* K₇NaS₄ in P4̄3m: r2SCAN+D4 (remark: doubtful) hole effective mass m_h* harmonically averaged over directions 3.347 mₑ
* LaYRu4Si4 in Cmmm: optB88-vdW density of states within about 0.4 eV of the Fermi energy 0.489 states/eV per atom